Compound & Space group & System & Functional & Result \\
\hline
NbWS4 & #51 & 2D sheet, 2L & PBE+D3(BJ) & average nearest-neighbor distance 2.419 Å; geometric thickness (center to center of the outermost atoms) 9.148 Å; average interlayer distance d 5.995 Å \\
HfTiNbN3(110) surface & #107 & 6.6 Å thick film & GGA-PBEsol & average nearest-neighbor distance 2.092 Å; z_max − z_min of the slab's atomic positions 4.648 Å; smallest interatomic separation 1.983 Å \\